{"compound": "triclinic HgAsAlSeTe3", "space_group": "P1", "method": "GGA-PBEsol", "lowest Γ-point phonon frequency excluding acoustic modes (imaginary reported as negative) [cm-1]": 37.82}
{"compound": "orthorhombic Zr2TaN3", "space_group": "Immm", "system": "lattice fixed to that of Zr2VN3", "method": "r²SCAN", "lowest Γ-point phonon frequency excluding acoustic modes (imaginary reported as negative) [cm-1]": 61.60}
{"compound": "RbMgBi", "space_group": "P4/nmm", "system": "-2.25% biaxial strain in the (110) plane", "method": "HSE", "lowest Γ-point phonon frequency excluding acoustic modes (imaginary reported as negative) [cm-1]": 52.94}
{"compound": "cubic CaHfIrAl", "space_group": "F-43m", "method": "GGA-PBEsol", "lowest Γ-point phonon frequency excluding acoustic modes (imaginary reported as negative) [cm-1]": 128.4, "average ε∞": 21.14, "onset energy of strong light absorption (abs. coeff. 10/μm) [eV]": 1.645, "589 nm reflectivity [%]": 63.82, "refractive index at a wavelength of 589 nm": 5.632, "absorption index k at 589 nm": 4.276}
{"compound": "hexagonal ordered In0.25Al0.75Te", "space_group": "P6_3mc", "method": "PET-MAD-S 1.6+D3(BJ) (machine-learned potential)", "lowest Γ-point phonon frequency excluding acoustic modes (imaginary reported as negative) [cm-1]": 11.98}
{"compound": "KGaSn", "space_group": "P63/mmc", "method": "GGA-PBEsol", "remark": "doubtful: the smearing may have much effect on the result", "lowest Γ-point phonon frequency excluding acoustic modes (imaginary reported as negative) [cm-1]": 23.71}
{"compound": "SrAl2S4", "space_group": "I422", "system": "+1.6% biaxial strain in the (110) plane", "method": "r2SCAN+D3(BJ)", "lowest Γ-point phonon frequency excluding acoustic modes (imaginary reported as negative) [cm-1]": 64.02, "average ε∞": 4.257, "long-wavelength refractive index n∞ averaged over polarisation directions": 2.063}
{"compound": "triclinic P2OSeS", "space_group": "P1", "system": "lattice fixed to that of As2OSeS", "method": "GGA-PBEsol", "lowest Γ-point phonon frequency excluding acoustic modes (imaginary reported as negative) [cm-1]": 35.83}